Simulation summary

formula & symmetry & case & theory & result \\
\hline
ZrTiC & #74 & - & DFT (r2SCAN) & calculated band gap E$_{g}$ 0.00 eV \\
MgCd$_{2}$ZnS$_{4}$ & #82 & (103) facet & r2SCAN+rVV10 & γ$_{surf}$ 0.81 J/m^2 \\
NaCuHfSe$_{3}$ & #62 & - & r2SCAN with the gap of HSE06, with independent particles & k (film, λ = 193 nm) 1.66; real part of the film's complex refractive index at 193 nm 2.38 \\
ScHf3Zr2 & P-62m & (30-31) surface & DFT (r2SCAN) & work function Φ 3.32 eV \\
Ti$_{4}$GaN$_{2}$ & #63 & (130) facet & DFT (r2SCAN) & work function Φ 3.83 eV \\
W$_{5}$N$_{6}$ & #193 & - & Boltzmann equation in r2SCAN & r2SCAN BTE coherent share of κ$_{lat}$ at 300 K 1.35 %; mean ratio of phonon line width to phonon frequency at 300 K (DFT-BTE, r2SCAN) 0.24 % \\
CsYCdSe$_{3}$ & #63 & temperature: 300 & hybrid DFT (HSE06) & largest eigenvalue of the κ$_{l}$ tensor at 300 K (HSE06 + BTE) 1.44 W m⁻¹ K⁻¹; average isotopically pure lattice thermal conductivity at 300 K (BTE, HSE06) 0.89 W m⁻¹ K⁻¹; 4-phonon scattering normalised by total scattering for heat-transporting modes at 300 K (phonon Boltzmann equation, HSE06 hybrid DFT) 20.9 %; cutoff MFP giving half of the total lattice thermal conductivity at 300 K by the BTE with the HSE06 hybrid functional 4.7 nm; phonon thermal conductivity along a at 300 K from the BTE with HSE06 force constants 1.44 W m⁻¹ K⁻¹; HSE06-BTE κ$_{l}$ ∥ b at 300 K 0.32 W m⁻¹ K⁻¹ \\
YMg$_{2}$In$_{3}$ & #123 & - & DFT (r2SCAN) & volume 23.5 Å³ per atom \\
Ag3Te2 & P-421m & - & r2SCAN+rVV10 & net magnetic moment μ 0.00 μB per atom \\
Pb2Sb2Te4S & P-3m1 & temperature: 600, bands: hse06, doping: 19 & Boltzmann transport in two models of scattering (r2SCAN's bands fitted to HSE06's, without spin-orbit coupling) & two-signed S(600 K) 0.0 μV K⁻¹ \\
La$_{3}$Pd$_{6}$Al$_{2}$ & #229 & - & DFT (r2SCAN) & max. atomic moment 0.09 μB; magnetization 0.07 T; modulus of the electron spin polarization P(E$_{F}$) 21 % \\
Zr4AlSnC2 & P-6m2 & - & DFT (r2SCAN) & mass density 6.26 g/cm³; energy relative to the most stable decomposition products 33 meV atom⁻¹; cohesive energy per atom 6.42 eV per atom; DOS at E$_{F}$ 0.31 per eV per atom \\